DFT results

AgHg2InSe4 [I-42m], neutral H at an interstitial site, supercell size: 32 atoms, reference: pure elements / DFT (LDA) (remark: doubtful: it includes the strain energy of another functional's geometry) / defect formation energy: 0.8 eV
La3Fe2B2N3(100) surface [I4/mmm], 5.5 Å slab / DFT-PBEsol / density of states within about 0.2 eV of the Fermi level: 0.535 states/eV per atom / spin polarisation near the Fermi level: -11.85 % / largest spin moment on one atom: 2.176 μB
InAl3N2As2 [P3m1] / DFT (LDA) / density of states within about 0.2 eV of the Fermi level: 0.083 states/eV per atom
Nb10Ge7 [P-31m], neutral Ge vacancy (6-fold site), in the germanium-rich limit, using a cell of 34 atoms / hybrid DFT (HSE06) (remark: doubtful: it includes the strain energy of another functional's geometry) / defect formation energy: 1.7 eV
TaW3(010) surface [Immm], 4.5 Å slab / DFT (r2SCAN) / mean distance to the nearest neighbour: 2.649 Å / distance between the film's outermost nuclei: 2.401 Å / shortest distance between two atoms: 2.583 Å
Pb4SnSe4Te [Cm] / hybrid DFT (HSE06) / shortest distance between two atoms: 3.019 Å
Nb2TiC3 [C2/m], O substituting for C (site 1 of 2), 1 in 18 / DFT (r2SCAN) / substitution energy: -3.4 eV
Ca7PbO4Po4 [I-42m] / hybrid DFT (HSE06) / energy of formation: -2.0 eV/atom
TiSn3S8 [P2/m], isolated sheet, 1 monolayer / r²SCAN+D3(BJ) / hole mass (harmonic mean over directions): 0.342 m_e
PbMn2Cl6 [P-31m] / DFT (LDA) (remark: doubtful: it includes the strain energy of another functional's geometry) / energy of formation: -1.2 eV/atom
Sn5BiSe6 [C2/m], (010) surface, 12.4 Å film / PET-OMat-S (machine-learned potential) / surface energy: 0.2 J/m2
orthorhombic GdInO3 / DFT (r2SCAN) / energy of formation: -2.8 eV/atom
YCu3P2(001) surface [C2/m], 19.0 Å slab / DFT (r2SCAN) (remark: doubtful: it includes the strain energy of another functional's geometry) / surface energy: 1.0 J/m2
Ca3IrIn3Ge2 [P-62m] / DFT-PBEsol / lowest optical phonon at the zone centre (negative if imaginary): 86.39 cm⁻¹
HfSn2GeO8 [Cm] / hybrid DFT (HSE06) / computed widest gap near the Fermi level: 4.229 eV / computed gap between filled and empty levels: 4.229 eV
V3PO7 [R3m], (11-20) surface, 8.0 Å film / hybrid DFT (HSE06) / largest spin moment on one atom: 1.636 μB
Ca2CuAu [Cmmm] / SCAN / density of states within about 0.4 eV of the Fermi level: 0.613 states/eV per atom
Heusler MgNi2Sb / hybrid DFT (HSE06) / density of states within about 0.4 eV of the Fermi level: 0.309 states/eV per atom
K2TeBr6 [P21/c], I substituting for Br (site 2 of 3), 1 in 24 / hybrid DFT (HSE06) / substitution energy: 0.4 eV
ordered Mg2.5Zn0.5Ag [Pbam], neutral Zn vacancy, calculated in a cell of 32 atoms / hybrid DFT (HSE06) / density of states within about 0.4 eV of the Fermi level: 0.265 states/eV per atom
CaAu6Zn6 [C2/m], Ag dopant on a Zn site (site 2 of 2), 1 out of 12 / PET-OMat-S (machine-learned potential) / substitution energy: 0.4 eV
Hf3Zr2C3N2 [P1] / hybrid DFT (HSE06) / density of states within about 0.4 eV of the Fermi level: 0.183 states/eV per atom
Hf2Se3 [C2/c], (010) surface, 11.1 Å film / DFT (r2SCAN) / mean distance to the nearest neighbour: 2.573 Å / distance between the film's outermost nuclei: 9.765 Å / shortest distance between two atoms: 2.475 Å
ordered Ga0.875Al0.125P0.875As0.125 [Cm], neutral P vacancy (site 6 of 7), supercell size: 32 atoms, reference: pure elements / hybrid DFT (HSE06) (remark: doubtful: it includes the strain energy of another functional's geometry) / defect formation energy: 3.6 eV